First-principles data

tetragonal Na<sub>2</sub>CaOF<sub>2</sub> (space group P4/mmm), Na-site Ag (Ag<sub>Na</sub>), sublattice concentration 1/8
functional: DFT (r2SCAN)
calculated max. energy gap near E<sub>F</sub>: 2.573 eV
calculated highest occupied to lowest unoccupied eigenvalue gap: 2.573 eV

InGaSe2 (space group P-6m2), Ge substituting for Ga, 25% Ge
functional: PBE+D3(BJ)
calculated highest occupied to lowest unoccupied eigenvalue gap: 0.000 eV

hexagonal CrMoCN(11-20) surface (space group P-6m2), 4.2 Å slab
functional: PET-OMat-S (machine-learned potential)
surface energy per unit area: 2.6 J/m2

wurtzite CdSe
functional: HSEsol
calculated bandgap energy: 1.5 eV
measured: band gap 1.74 eV (300 K)